{"compound": "BiAgRbCs", "space_group": "P21/m", "method": "r2SCAN+rVV10", "mean Bader atomic volume of cesium [Å³]": 41.7, "mean Bader atomic volume of rubidium [Å³]": 31.8, "mean Bader atomic volume of silver [Å³]": 33.9, "mean Bader atomic volume of bismuth [Å³]": 54.0}
{"compound": "Lu4Po3S4", "space_group": "C2/m", "method": "r2SCAN+rVV10", "mean Bader atomic volume of lutetium [Å³]": 14.7, "mean Bader atomic volume of polonium [Å³]": 41.6, "mean Bader atomic volume of sulfur [Å³]": 27.1}
{"compound": "AlGa3Sr3", "space_group": "C2/m", "method": "r²SCAN", "mean Bader atomic volume of strontium [Å³]": 22.2, "mean Bader atomic volume of gallium [Å³]": 35.6, "mean Bader atomic volume of aluminum [Å³]": 22.4}
{"compound": "MnMg4N4", "space_group": "P-1", "method": "r²SCAN", "mean Bader atomic volume of magnesium [Å³]": 5.2, "mean Bader atomic volume of manganese [Å³]": 9.2, "mean Bader atomic volume of nitrogen [Å³]": 18.1}
{"compound": "Pt4Sr2LiSi3", "space_group": "P-4m2", "method": "r²SCAN", "mean Bader atomic volume of lithium [Å³]": 3.2, "mean Bader atomic volume of strontium [Å³]": 17.0, "mean Bader atomic volume of platinum [Å³]": 26.1, "mean Bader atomic volume of silicon [Å³]": 13.9}
{"compound": "Cu3PdBa2", "space_group": "Fmmm", "method": "r²SCAN", "mean Bader atomic volume of barium [Å³]": 27.4, "mean Bader atomic volume of palladium [Å³]": 28.0, "mean Bader atomic volume of copper [Å³]": 21.9}
{"compound": "B2 IrZr", "method": "r²SCAN", "mean Bader atomic volume of zirconium [Å³]": 12.6, "mean Bader atomic volume of iridium [Å³]": 23.1}
{"compound": "C6H6N4O8", "space_group": "P-1", "method": "r2SCAN+rVV10", "mean Bader atomic volume of carbon [Å³]": 5.6, "mean Bader atomic volume of hydrogen [Å³]": 5.0, "mean Bader atomic volume of oxygen [Å³]": 14.0, "mean Bader atomic volume of nitrogen [Å³]": 7.4}
{"compound": "HoIn", "space_group": "Pm-3m", "method": "r²SCAN", "mean Bader atomic volume of holmium [Å³]": 19.4, "mean Bader atomic volume of indium [Å³]": 32.0}
{"compound": "Sn3InIr4La2", "space_group": "P-4m2", "method": "r²SCAN", "mean Bader atomic volume of lanthanum [Å³]": 22.0, "mean Bader atomic volume of iridium [Å³]": 25.1, "mean Bader atomic volume of indium [Å³]": 18.0, "mean Bader atomic volume of tin [Å³]": 18.9}
{"compound": "CrMoP", "space_group": "Pnma", "method": "r²SCAN", "mean Bader atomic volume of molybdenum [Å³]": 14.1, "mean Bader atomic volume of chromium [Å³]": 9.7, "mean Bader atomic volume of phosphorus [Å³]": 15.1}
{"compound": "GaZn2Cu", "space_group": "Cmcm", "method": "r²SCAN", "mean Bader atomic volume of copper [Å³]": 13.7, "mean Bader atomic volume of zinc [Å³]": 14.0, "mean Bader atomic volume of gallium [Å³]": 16.0}
{"compound": "RhGeSbO6", "space_group": "P-31c", "method": "r²SCAN", "mean Bader atomic volume of rhodium [Å³]": 12.3, "mean Bader atomic volume of germanium [Å³]": 6.0, "mean Bader atomic volume of antimony [Å³]": 8.9, "mean Bader atomic volume of oxygen [Å³]": 11.1}
{"compound": "MoTi4N4", "space_group": "I4/m", "method": "r²SCAN", "mean Bader atomic volume of titanium [Å³]": 8.5, "mean Bader atomic volume of molybdenum [Å³]": 17.0, "mean Bader atomic volume of nitrogen [Å³]": 10.7}
{"compound": "Zn2BaGe2", "space_group": "I4/mmm", "method": "r²SCAN", "mean Bader atomic volume of barium [Å³]": 25.7, "mean Bader atomic volume of zinc [Å³]": 18.2, "mean Bader atomic volume of germanium [Å³]": 23.6}
{"compound": "AcCs3Sb2Te6", "space_group": "C2/m", "method": "r2SCAN+rVV10", "mean Bader atomic volume of cesium [Å³]": 41.1, "mean Bader atomic volume of actinium [Å³]": 27.9, "mean Bader atomic volume of antimony [Å³]": 26.0, "mean Bader atomic volume of tellurium [Å³]": 48.5}
{"compound": "Bi2SnMg", "space_group": "I-42d", "method": "r2SCAN+rVV10", "mean Bader atomic volume of magnesium [Å³]": 9.2, "mean Bader atomic volume of tin [Å³]": 33.4, "mean Bader atomic volume of bismuth [Å³]": 52.9}
{"compound": "InVO2(SeO3)2", "space_group": "Pm", "method": "r²SCAN", "mean Bader atomic volume of indium [Å³]": 11.7, "mean Bader atomic volume of vanadium [Å³]": 7.0, "mean Bader atomic volume of selenium [Å³]": 15.2, "mean Bader atomic volume of oxygen [Å³]": 14.9}
{"compound": "Al9Pt2La", "space_group": "I41/amd", "method": "r²SCAN", "mean Bader atomic volume of lanthanum [Å³]": 22.8, "mean Bader atomic volume of platinum [Å³]": 34.4, "mean Bader atomic volume of aluminum [Å³]": 12.6}
{"compound": "AuYb", "space_group": "Pnma", "method": "r²SCAN", "mean Bader atomic volume of ytterbium [Å³]": 17.3, "mean Bader atomic volume of gold [Å³]": 30.6}
{"compound": "In5FeLa", "space_group": "P4/mmm", "method": "r²SCAN", "mean Bader atomic volume of lanthanum [Å³]": 23.2, "mean Bader atomic volume of iron [Å³]": 16.1, "mean Bader atomic volume of indium [Å³]": 26.3}
{"compound": "C8H8N6O12", "space_group": "P-1", "method": "r2SCAN+rVV10", "mean Bader atomic volume of carbon [Å³]": 6.7, "mean Bader atomic volume of hydrogen [Å³]": 6.0, "mean Bader atomic volume of oxygen [Å³]": 15.9, "mean Bader atomic volume of nitrogen [Å³]": 8.2}
{"compound": "Cs2PdC2O6", "space_group": "C2/m", "method": "r²SCAN", "mean Bader atomic volume of cesium [Å³]": 36.3, "mean Bader atomic volume of palladium [Å³]": 19.9, "mean Bader atomic volume of carbon [Å³]": 3.3, "mean Bader atomic volume of oxygen [Å³]": 15.5}
{"compound": "PdNi3Zr3As4", "space_group": "Pm", "method": "r²SCAN", "mean Bader atomic volume of zirconium [Å³]": 13.8, "mean Bader atomic volume of nickel [Å³]": 13.4, "mean Bader atomic volume of palladium [Å³]": 17.4, "mean Bader atomic volume of arsenic [Å³]": 21.0}
{"compound": "Sn4Ag3CuSr2", "space_group": "P-4m2", "method": "r²SCAN", "mean Bader atomic volume of strontium [Å³]": 20.7, "mean Bader atomic volume of copper [Å³]": 19.0, "mean Bader atomic volume of silver [Å³]": 24.8, "mean Bader atomic volume of tin [Å³]": 28.3}
{"compound": "Ga4Ag2Mg", "space_group": "Imm2", "method": "r²SCAN", "mean Bader atomic volume of magnesium [Å³]": 7.2, "mean Bader atomic volume of silver [Å³]": 20.5, "mean Bader atomic volume of gallium [Å³]": 20.6}
{"compound": "RhTlCl6", "space_group": "C2", "method": "r2SCAN+rVV10", "mean Bader atomic volume of thallium [Å³]": 18.3, "mean Bader atomic volume of rhodium [Å³]": 12.9, "mean Bader atomic volume of chlorine [Å³]": 28.0}
{"compound": "SnY4Ge2", "space_group": "I-42d", "method": "r²SCAN", "mean Bader atomic volume of yttrium [Å³]": 17.5, "mean Bader atomic volume of tin [Å³]": 40.6, "mean Bader atomic volume of germanium [Å³]": 36.0}
{"compound": "Sn3InPd4Ba2", "space_group": "P-4m2", "method": "r²SCAN", "mean Bader atomic volume of barium [Å³]": 26.3, "mean Bader atomic volume of palladium [Å³]": 24.2, "mean Bader atomic volume of indium [Å³]": 22.5, "mean Bader atomic volume of tin [Å³]": 24.4}
{"compound": "RbSnS3", "space_group": "P-1", "method": "r2SCAN+rVV10", "mean Bader atomic volume of rubidium [Å³]": 28.6, "mean Bader atomic volume of tin [Å³]": 16.6, "mean Bader atomic volume of sulfur [Å³]": 31.6}
{"compound": "Cu3Ba2F10", "space_group": "C2/m", "method": "r2SCAN+U", "mean Bader atomic volume of barium [Å³]": 22.7, "mean Bader atomic volume of copper [Å³]": 8.7, "mean Bader atomic volume of fluorine [Å³]": 13.0}
{"compound": "UBa2O2N2", "space_group": "I4/mmm", "method": "r²SCAN", "mean Bader atomic volume of barium [Å³]": 25.1, "mean Bader atomic volume of uranium [Å³]": 14.4, "mean Bader atomic volume of oxygen [Å³]": 17.1, "mean Bader atomic volume of nitrogen [Å³]": 13.9}